Calculated properties

compound  symmetry  case  functional  remark  result
cristobalite-like GeSe2  I-42d  lithium replacing germanium  DD-RSH-CAM  -  transition level (1+/3+) above Ev 0.52 eV; transition level (1+/3+) below Ec 2.33 eV
amorphous In-Zn oxide (In:Zn = 2:1)  -  In atom (bonded to 5 O; 3.73 Å from the defect) at interstitial H (charge +1; as a hydroxyl; nearest metals In at 2.6 Å, In at 2.7 Å, In at 3.0 Å, In at 3.1 Å and In at 3.1 Å)  HSE06 on r²SCAN geometries  such values missed their lab check, which had only other elements; a learned potential made the glass; includes a lasting rearrangement of the glass  ¹¹⁵In NMR quadrupolar coupling parameter C_Q 350 MHz
dangling bond of Ge3≡Ge• type near the Ge(001)/Al2O3 interface  -  0.7 Å into the Ge from interface 1, the upper (001) face of Ge against Al2O3, total charge 0, reaction: among the atoms of Ge• + HCl, a step that breaks Ge-Ge, O-H and O-Al and forms Ge-H and Ge-Cl  LC-ωPBE  one path at one site in one model; a more direct path may be much lower; not checked against measurements  back-reaction barrier, Eb,rev 0.70 eV
a-InZnO (In:Zn = 1:2)  -  O atom (of a hydroxyl; neighbours Zn at 1.96 Å (which has 4 O), Zn at 2.00 Å (5 O), In at 2.20 Å (6 O); H at 0.993 Å; 0.99 Å from the defect) at two interstitial H from a split H2 (charge 0; as one H on metal and a hydroxyl; the metals nearest to either H are Zn at 1.6 Å, Zn at 2.4 Å, Zn at 2.4 Å, Zn at 2.5 Å and In at 2.6 Å)  r²SCAN  such values missed their lab check; a learned potential made the glass  C_Q (e²qQ/h) of ¹⁷O -4.44 MHz; asymmetry parameter of the nuclear quadrupole interaction 0.62
gas-phase ion-pair formation e⁻ + SbH(tBu)2 → Sb(tBu)2⁺ + H⁻ + e⁻  -  -  CCSD(T)//ωB97X-D3(BJ)  not checked against measurements  reaction threshold energy from thermochemistry at 0 K 9.16 eV
an O vacancy holding one H in amorphous In-Ti oxide (In:Ti = 5:1)  -  mean over 3 sites with 4 In around the site  HSE06  a learned potential made the glass; not checked against measurements; in r2SCAN it would probably ionise first at some sites  smallest single-jump barrier for metal-bonded H to form a hydroxyl group, charge state +1 1.13 eV
hydroxylated α-Al2O3(0001) (15.3 bridging OH nm⁻²)  -  reaction O-H* + SiI4 → O-SiI3* + HI (first ligand exchange), cell area 1.37 nm²  r²SCAN+rVV10  this method missed its lab check on barriers  E(TS) − E(adsorbed reactants) 1.34 eV; E(TS) − E(separated reactants) 0.73 eV; Ea,rev from an intermediate 1.60 eV; overall barrier Eb (biggest climb from any state to a downstream state, up to and including desorption) 1.34 eV
aqueous cleavage of the Ge-Ge bond of Ge(OH)2-Ge on an edge of a ten-atom cage cut from germanium and capped with H, as on a (100) face (a cluster model of germanium) by F⁻  -  1 M etchant, 3 more waters treated explicitly, associative channel  ωB97M-V/SMD//B3LYP-D4  this method missed its lab check  Gibbs energy change ΔG for forming the prereaction complex from the separated reactants at 25 °C 21.5 kJ mol⁻¹; free energy of the Ge–F bond-forming transition state TS1 relative to the isolated reactants at 25 °C 69.5 kJ mol⁻¹; relative free energy ΔG of the adduct IM1 at 25 °C (separated reactants taken as zero) 40.7 kJ mol⁻¹; Gibbs free energy of TS2 (Ge–Ge bond cleavage) relative to the separated reactants at 25 °C 95.2 kJ mol⁻¹; relative Gibbs energy ΔG of INT2 (bond cleaved, incoming group bound to the central atom, 25 °C, separated reactants as zero) 90.9 kJ mol⁻¹; Gibbs free energy of TS3 (H transfer) relative to the separated reactants at 25 °C 122.5 kJ mol⁻¹
fluorinated anatase TiO2(001), with 4.7 terminal F per nm²  -  recoil ejection of TiF from the surface, kick along the outward normal to the group TiF as a whole, which has 4 Ti-O bonds to the surface and whose Ti lies 1.45 Å below the highest atom, 1.28 nm² cell at 0 K, one trajectory after a recoil of 15.42 eV  r²SCAN molecular dynamics  -  potential energy gain after 94.18 fs 11.12 eV; potential energy gain after 111.55 fs 10.29 eV; potential energy gain after 131.7 fs 11.55 eV
W2C  P-31m  Cl migration by the interstitial mechanism, in the slowest direction, along [001]  r²SCAN+rVV10 + harmonic transition-state theory on rescaled r²SCAN geometries and vibrations  not checked against measurements; the barrier for three-dimensional diffusion is at rougher settings; most of the impurity would be trapped at vacancies, so a measured diffusivity would be lower; reaching this path from the most stable site may cost more  log₁₀[D(100 °C)/(m² s⁻¹)] -35.8; log₁₀[D(400 °C)/(m² s⁻¹)] -22.2; log₁₀[D(800 °C)/(m² s⁻¹)] -16.0; diffusion activation energy Q (from the slope of the Arrhenius plot at 400 °C) 2.24 eV; log₁₀[D₀/(m² s⁻¹)] at 400 °C -5.4
a-InGaO (In:Ga = 1:2)  -  O atom (bonded to 3 Ga at 1.81 to 1.97 Å) (the lower in coupling of 2 such), undefected host, quenched structure no. 4  r²SCAN  such values missed their lab check; a learned potential made the glass  C_Q (e²qQ/h) of ¹⁷O 5.31 MHz; asymmetry parameter of the nuclear quadrupole interaction 0.85
4H-SiC  P63mc  As on Si's site next to Mg on Si's site, 4H polytype, charge +1, spin 1, on the hexagonal site of Si and the quasi-cubic site of Si, about Cs symmetry  DD-PBE0 on HSE06 geometries  such values missed their lab check; not corrected for spin contamination  ZFS parameter D (spin-spin only) 1563 MHz; spin-spin ZFS parameter abs(ESS) 175 MHz
reconstructed hydroxylated tetragonal SrTiO3(001) with SrO termination, μ2-OH bridging two Sr plus lattice OH, after substitution of 6.6 OH/nm² by F  -  1.21 nm² supercell  rev-vdW-DF2//r²SCAN+rVV10  -  vacuum-level shift ΔE_vac from the unmodified surface, with the slab-interior potential as reference 1.49 eV
amorphous In-Ga-Zn oxide (In:Ga:Zn = 2:1:1)  -  O atom (bonded to 3 In and 1 Zn; 3.45 Å from the defect) at an O vacancy (charge 0; the missing O was bonded to 3 In and 1 Zn; nearest metals Zn at 1.5 Å, In at 2.1 Å, In at 2.1 Å, In at 2.6 Å and In at 3.5 Å)  r²SCAN  such values missed their lab check; a learned potential made the glass; it may ionize in a larger cell  C_Q (e²qQ/h) of ¹⁷O 2.46 MHz; asymmetry parameter of the nuclear quadrupole interaction 0.39
clean (110)-oriented GaAs surface  -  surface Ga atom (bonded to 3 As, and to N of the adsorbate; 0.2 Å below the adsorbate-free surface's top heavy atom; one of 2 alike) beside intact adsorbed Sn(NMe2)4, adsorbed at an areal density of 0.74/nm²  PBEsol ΔSCF on r²SCAN+rVV10 geometries  its lab check passed, but had no case like this; partly dissociated, with a bond stretched by over 18%; its calibration, in a metal, may not carry over  Ga 2p3/2 core ionization energy (relative to the vacuum level of the surface with no adsorbate, calibrated using one experimental peak) 1121.58 eV
Pca2₁ ZrO2 with 6.25% Sc on cation sites and 3.12% Cl on anion sites  -  stress-free, single Zr30Sc2O62Cl2 special quasirandom structure, lowest-barrier path found without constraints for polarization reversal in 32 formula units  r²SCAN+rVV10  -  cell volume per cation at the saddle point 34.10 Å3; calculated band gap (at the transition state) 4.19 eV
a-InZnO (In:Zn = 5:1)  -  In atom (bonded to 6 O; 3.89 Å from the defect) at interstitial H (charge -1; as H on metal; nearest metals In at 1.9 Å, In at 2.0 Å, Zn at 2.7 Å, In at 3.2 Å and In at 3.4 Å)  r²SCAN  not checked against measurements; a learned potential made the glass; usually not the lowest form at this charge; without the cell's charged background, about 0.2 eV higher per unit of positive charge; with the core hole its sign may differ  initial-state contribution to the In 1s binding energy shift from the average over In atoms in the defect-free film -0.24 eV; defect-induced initial-state shift in the In 1s binding energy of the same atom 0.17 eV
antimony replacing one silicon atom in the outermost layer of the (210) surface of TiSi terminated by silicon and titanium  -  cell axes ordered b < c < a  BEEF-vdW on rescaled rev-vdW-DF2 geometries  the same calculation in rev-vdW-DF2 missed its lab check on pure metals  E_form(Sb_Si) with respect to SbH3(g) − 3/2 H2(g) and solid Si -1.74 eV; ΔE_seg (this site minus the equivalent site at 5.0 Å depth) -2.41 eV
Zr at the Ir/TiN coincidence phase boundary with (111) planes facing each other and Ti-terminated TiN  -  solute coverage 1 atom per 1.02 nm², 16:13 coincidence cell, 13.9° rotation, TiN strained 0.8% and 0.8%  r²SCAN  not checked against measurements; an idealized interface, with no sites tried inside the TiN; the conductor would break within itself first  fracture-surface segregation energy of a solute from a substitutional site in bulk Ir to the TiN fracture surface, negative if bound 2.94 eV
Al7N8Sc  Cm  manganese in an interstitial position, ordered alloy  DD-RSH-CAM  a lower state may be missing; less sure for a partly filled d or f shell; this method missed its lab check  transition level (3+/4+) above Ev 0.32 eV; transition level (3+/4+) below Ec 5.69 eV; triple donor level (2+/3+) above Ev 1.69 eV; triple donor level (2+/3+) below Ec 4.31 eV; transition level (1-/2+) above Ev 4.63 eV; transition level (1-/2+) below Ec 1.38 eV
pseudomorphic Si0.5Ge0.5/Si(001)  -  Si vacancy (charge -2; 2.0 Å into the Si from the interface; nearest its centre are Si at 1.0 Å, Si at 2.1 Å and Si at 2.1 Å) in a stack  PBEsol on HSE06 geometries  atoms' shifts narrowly missed their lab check; one small model of the interface  initial-state shift in the 2p binding energy of one silicon atom caused by the defect centered 1.0 Å away 0.40 eV; defect-induced ΔEB(Si 2p) (initial state, one atom 2.1 Å from the defect center, lower of 2 distinct values there) -0.55 eV; change in Si 2p binding energy on introducing the defect (initial-state model, single atom, higher in value of 2 kinds of site 2.1 Å from the defect centre) -0.43 eV; initial-state shift in the 2p binding energy of one silicon atom caused by the defect centered 2.2 Å away -0.51 eV; initial-state shift in the 2p binding energy of one silicon atom caused by the defect centered 3.4 Å away -0.36 eV; initial-state shift in the 2p binding energy of one germanium atom caused by the defect centered 3.5 Å away -0.83 eV
the reaction Ru(cymene)(tmm)* → Ru(CH2C(CH)CH2)(cymene)* + H* on Ru(0001) precovered with 1.9 tmm per nm²  -  1.59 nm² cell, cymene: p-cymene, tmm: trimethylenemethane  r²SCAN+rVV10//rev-vdW-DF2  the same calculation in rev-vdW-DF2 missed its lab check on clean surfaces' barriers; the barrier may be too low, as DFT didn't follow the whole path; the clean surface's value is doubtful; it binds differently on the clean surface  transition-state destabilization relative to the clean surface, both energies referenced to the gas (positive = less stable) 0.68 eV
a free-standing (101) film of 6 cation layers cut from tetragonal (P42/nmc) ZrO2  -  indexed on a 3.6 × 3.6 × 5.2 Å cell, bare, doped with 2 In for Zr and 1 O vacancy per 45 Å² cell, dopants in the second cation layer  r²SCAN+rVV10  not checked against measurements  solution energy per In, taking up bixbyite In2O3 and giving off monoclinic ZrO2 0.288 eV per In; E_vac offset change vs. undoped film (dopant-side face − far face) -0.91 eV
reaction Al(N(CH3)2)2Br* → Al(N(CH3)2)Br* + N(CH3)2* on Al-terminated D023-ZrAl3(110)  -  -  RPBE//rev-vdW-DF2  this method puts whole depositions too far uphill  ΔE_rxn (species adsorbed separately) -0.51 eV